Simulation summary

rock-salt titanium nitride, +2.4% shear strain between [001] and [110] by PBEsol+DMFT → largest local d moment surviving at long times in the paramagnet 0.108 Bohr magnetons, instantaneous d-shell moment (maximum over sites) 1.427 Bohr magnetons, quasiparticle mass enhancement 1/Z 1.188